Calculated properties

With r²SCAN, we obtain for Al₂NP in P3m1, trigonal (biaxial ε∥ = +1.6%, (112̄0) plane) a strain normal to the (11-20) plane of -0.957 %.

With HSE06, we obtain for Li2Ba2ZrS5 in C2/m (+1% biaxial strain in the (001) plane) a theoretical smallest direct gap of 2.212 eV.